Computed values

At the HSE06 + spin-orbit coupling level, electrons in Cs2SiF6 (Fm-3m) shows a highest power factor over relaxation time (300 K) of 3.0 ×10¹⁰ W/(m K² s), a highest power factor over relaxation time (600 K) of 8.3 ×10¹⁰ W/(m K² s) and a highest power factor over relaxation time (900 K) of 15 ×10¹⁰ W/(m K² s). According to HSE06 + spin-orbit coupling, hole-type charge carriers in InNb₃O₉ (No. 4) (remark: The holes are so heavy that they may hop rather than move in bands, which the calculation assumes) has a highest power factor over relaxation time (300 K) of 15 ×10¹⁰ W/(m K² s), a highest power factor over relaxation time (600 K) of 20 ×10¹⁰ W/(m K² s) and a highest power factor over relaxation time (900 K) of 20 ×10¹⁰ W/(m K² s). At the HSE06 + spin-orbit coupling level, holes in spinel Y2MgS4 (Fd-3m) shows a highest power factor over relaxation time (300 K) of 12 ×10¹⁰ W/(m K² s), a highest power factor over relaxation time (600 K) of 33 ×10¹⁰ W/(m K² s) and a highest power factor over relaxation time (900 K) of 48 ×10¹⁰ W/(m K² s). According to r²SCAN + spin-orbit coupling, CB electrons in BaZnGe (No. 194) (remark: The undoped crystal's own electrons and holes change the coefficient by 10 μV/K or more up to 10²¹ per cm³ at 300 K, up to 10²¹ at 600 K and up to 10²¹ at 900 K, and the second set's often at heavier doping and lower temperature too. Those values hang on the overlap, and on giving electrons and holes the same relaxation time. r2SCAN can close a real gap. HSE06 gives these bands no gap) has a highest power factor over relaxation time (300 K) of 0.29 ×10¹⁰ W/(m K² s), a highest power factor over relaxation time (600 K) of 1.2 ×10¹⁰ W/(m K² s) and a highest power factor over relaxation time (900 K) of 2.5 ×10¹⁰ W/(m K² s). At the r²SCAN + spin-orbit coupling level, holes in chalcopyrite AgGaSe2 (I-42d) (remark: The undoped crystal's own electrons and holes change the coefficient by 10 μV/K or more up to 10¹⁸ per cm³ at 900 K, and the second set's often at heavier doping and lower temperature too. Those values hang on the gap, and on giving electrons and holes the same relaxation time. r2SCAN usually makes a gap too narrow. HSE06 gives these bands a gap of 1.37 eV) shows a highest power factor over relaxation time (300 K) of 10 ×10¹⁰ W/(m K² s), a highest power factor over relaxation time (600 K) of 29 ×10¹⁰ W/(m K² s) and a highest power factor over relaxation time (900 K) of 44 ×10¹⁰ W/(m K² s). At the r²SCAN + spin-orbit coupling level, CB electrons in In₂AlSb₃ (No. 119) (remark: The undoped crystal's own electrons and holes change the coefficient by 10 μV/K or more up to 10¹⁸ per cm³ at 900 K, and the second set's often at heavier doping and lower temperature too. Those values hang on the gap, and on giving electrons and holes the same relaxation time. r2SCAN usually makes a gap too narrow. HSE06 gives these bands a gap of 0.70 eV) shows a highest power factor over relaxation time (with a coefficient of at least 100 microvolt per K, 300 K) of 13 ×10¹⁰ W/(m K² s). According to HSE06 + spin-orbit coupling, holes in BaSe2F10 (C2/c) has a highest power factor over relaxation time (300 K) of 19 ×10¹⁰ W/(m K² s), a highest power factor over relaxation time (600 K) of 21 ×10¹⁰ W/(m K² s) and a highest power factor over relaxation time (900 K) of 19 ×10¹⁰ W/(m K² s). At the r²SCAN + spin-orbit coupling level, CB electrons in Mg₃TeSe₂ (No. 9) shows a highest power factor over relaxation time (300 K) of 5.7 ×10¹⁰ W/(m K² s), a highest power factor over relaxation time (600 K) of 19 ×10¹⁰ W/(m K² s) and a highest power factor over relaxation time (900 K) of 34 ×10¹⁰ W/(m K² s). According to HSE06 + spin-orbit coupling, CB electrons in 2H-PbI₂ has a highest power factor over relaxation time (300 K) of 4.0 ×10¹⁰ W/(m K² s), a highest power factor over relaxation time (600 K) of 11 ×10¹⁰ W/(m K² s) and a highest power factor over relaxation time (900 K) of 18 ×10¹⁰ W/(m K² s). According to r²SCAN + spin-orbit coupling, hole-type charge carriers in HoBi₂O₄Br (No. 123) has a highest power factor over relaxation time (300 K) of 14 ×10¹⁰ W/(m K² s), a highest power factor over relaxation time (600 K) of 39 ×10¹⁰ W/(m K² s) and a highest power factor over relaxation time (900 K) of 58 ×10¹⁰ W/(m K² s). According to HSE06 + spin-orbit coupling, hole-type charge carriers in AgHg₂InS₄ (No. 121) has a highest power factor over relaxation time (300 K) of 13 ×10¹⁰ W/(m K² s), a highest power factor over relaxation time (600 K) of 37 ×10¹⁰ W/(m K² s) and a highest power factor over relaxation time (900 K) of 61 ×10¹⁰ W/(m K² s). According to r²SCAN + spin-orbit coupling, holes in BPSe4 (I-4) has a highest power factor over relaxation time (with a coefficient of at least 100 microvolt per K, 300 K) of 2.8 ×10¹⁰ W/(m K² s).